crystal & space group & functional & remark & E$_{f}$ [eV/atom] \\
\hline
hafnium vanadium nitride (Hf$_{4}$VN$_{4}$) & I4/m & r2SCAN-L & doubtful: it includes the strain energy of another functional's geometry & -1.59 \\